{"formula": "Ni₂PbBr₆", "sg": "P-31m", "xc": "SCAN", "magnetic moment per atom [μ_B/atom]": 0.44}
{"formula": "Co₃Fe₄", "sg": "I4/mmm", "xc": "r²SCAN", "magnetic moment per atom [μ_B/atom]": 2.40}